When the (0001) N₂Zr₃ surface [R-3c, No. 167] (10.4 Å film) is calculated with r2SCAN meta-GGA, the average DOS within approximately ±0.2 eV of the Fermi level is 0.658 states/eV per atom.
We ran BLYP on the (1 1 0) InPdPtSc surface [F-43m, No. 216] (4.6 Å film) (remark: doubtful) and found that its average DOS within approximately ±0.2 eV of the Fermi level is 0.507 states/eV per atom.
When a (010) film of TaRu (about 10 Å thick) is calculated with mBEEF, the average DOS within approximately ±0.2 eV of the Fermi level is 0.861 states/eV per atom.
We ran r2SCAN meta-GGA on Au2Sn2Sb [Cmc21] and found that its average DOS within approximately ±0.2 eV of the Fermi level is 0.395 states/eV per atom.
When the (10-10) La₃MgZn₄ surface [R-3m, No. 166] (5.8 Å film) is calculated with HSE06 hybrid DFT, the average DOS within approximately ±0.2 eV of the Fermi level is 0.723 states/eV per atom.
We ran HSE06 hybrid DFT on the (11-20) CrHfN₃Ti surface [P3m1, No. 156] (6.1 Å film) (remark: not the ground state; doubtful: the cells may be in different spin or electronic states, so their differences needn't come from the stated change) and found that its average DOS within approximately ±0.2 eV of the Fermi level is 0.188 states/eV per atom and its spin polarisation near the Fermi level is -8.99 %.
We ran HSE06 hybrid DFT on the (1 0 0) Pd₂Pt₈Rh surface [C2/m, No. 12] (13.6 Å film) and found that its average DOS within approximately ±0.2 eV of the Fermi level is 1.057 states/eV per atom.
We ran r2SCAN+D3(BJ)+SOC on the (1 1 0) AgAlCu₂ surface [P4mm, No. 99] (10.9 Å film) and found that its average DOS within approximately ±0.2 eV of the Fermi level is 0.328 states/eV per atom.
We ran HSE06 hybrid DFT on the (1 1 0) Cu₄Pt₅W surface [P4/mmm, No. 123] (5.9 Å film) and found that its average DOS within approximately ±0.2 eV of the Fermi level is 0.428 states/eV per atom.
We ran DFT-LDA on the (1 1 0) Cu₂GaZr surface [Fm-3m, No. 225] (4.3 Å film) and found that its average DOS within approximately ±0.2 eV of the Fermi level is 0.795 states/eV per atom.
When the (110) surface of BaY2Ag3 [P4/mmm] (7.9 Å film) is calculated with DFT-LDA, the average DOS within approximately ±0.2 eV of the Fermi level is 1.035 states/eV per atom.
We ran SOGGA on the (1 0 1) Pt₂Rh₅ surface [I4/mmm, No. 139] (8.0 Å film) and found that its average DOS within approximately ±0.2 eV of the Fermi level is 1.755 states/eV per atom.
We ran DFT-LDA on the (10-10) Ba₂Rh surface [P-3m1, No. 164] (15.4 Å film) and found that its average DOS within approximately ±0.2 eV of the Fermi level is 0.622 states/eV per atom.
We ran HISS on the (10-10) Cu₂Nb surface [P6/mmm, No. 191] (11.0 Å film) and found that its average DOS within approximately ±0.2 eV of the Fermi level is 0.382 states/eV per atom.
We ran AM05 on the (1 0 0) AuFe₂Rh surface [I4/mmm, No. 139] (7.6 Å film) and found that its average DOS within approximately ±0.2 eV of the Fermi level is 1.039 states/eV per atom, its spin polarisation near the Fermi level is -56.19 % and its maximum atom-resolved spin moment is 3.091 Bohr magnetons.
When the (0 0 1) RhV₄ surface [C2/m, No. 12] (7.9 Å film) is calculated with DFT (PBEsol), the average DOS within approximately ±0.2 eV of the Fermi level is 1.167 states/eV per atom.
We ran DFT (PBEsol) on the (1 0 0) PPdSr surface [I4₁md, No. 109] (6.3 Å film) and found that its average DOS within approximately ±0.2 eV of the Fermi level is 0.707 states/eV per atom.
When an atomically thin sheet of PdTaTe₅ [Cmcm, No. 63] (2 layers) is calculated with HSE12, the average DOS within approximately ±0.2 eV of the Fermi level is 0.217 states/eV per atom.
When the (1 0 0) Se₂Zr₃ surface [I4/mmm, No. 139] (3.7 Å film) is calculated with r2SCAN+SOC, the average DOS within approximately ±0.2 eV of the Fermi level is 1.561 states/eV per atom.
When the (0001) Mo₂V₂W surface [R-3m, No. 166] (4.4 Å film) is calculated with MS-B86bl, the average DOS within approximately ±0.2 eV of the Fermi level is 1.063 states/eV per atom.
When the (1 0 0) Au₂Pd₆Pt surface [C2/m, No. 12] (8.3 Å film) is calculated with HSE06 hybrid DFT, the average DOS within approximately ±0.2 eV of the Fermi level is 0.838 states/eV per atom.
We ran HSE06 hybrid DFT on the (001) surface of Ti2ZnO [Cmcm] (10.3 Å film) and found that its average DOS within approximately ±0.2 eV of the Fermi level is 0.410 states/eV per atom.
When the (001) surface of Au3Ag2In2 [P-1] (19.8 Å film) is calculated with WC (remark: doubtful), the average DOS within approximately ±0.2 eV of the Fermi level is 0.336 states/eV per atom.
We ran r2SCAN+SOC on the (1 1 0) HfMoNb₂ surface [P4/mmm, No. 123] (6.8 Å film) and found that its average DOS within approximately ±0.2 eV of the Fermi level is 1.089 states/eV per atom.